Calculated properties

low-density a-InGaZnO4 (ρ = 5.24 g/cm³), O atom (bonded to 1 In, 1 Ga and 1 Zn; 3.27 Å from the defect) at an O vacancy (charge +2; the missing O was bonded to 2 Ga and 1 Zn; nearest metals Ga at 2.2 Å, Zn at 2.3 Å, Ga at 2.6 Å, Zn at 3.0 Å and Ga at 3.3 Å); LAK on r²SCAN geometries (remark: such values missed their lab check; a learned potential made the glass; the structure isn't a minimum in HSE06; includes a lasting rearrangement of the glass); C_Q(¹⁷O) 4.45 MHz